{"formula": "Al₆Ta₃Hf₃C₁₀", "sg": "P-3m1", "xc": "SevenNet-l3i5 (machine-learned potential)", "G_Hill [GPa]": 113.8, "Hill-averaged Young's modulus [GPa]": 289.6, "single-crystal elastic constant C11 [GPa]": 375.1, "single-crystal elastic constant C12 [GPa]": 161.1, "single-crystal elastic constant C13 [GPa]": 122.5, "single-crystal elastic constant C33 [GPa]": 348.1}
{"formula": "NbSiC₂", "sg": "P3m1", "case": "+2.4% strain applied along the [0001] axis", "xc": "MS2", "electronic DOS in a window of about ±0.4 eV centered on the Fermi energy [states/eV per atom]": 0.215}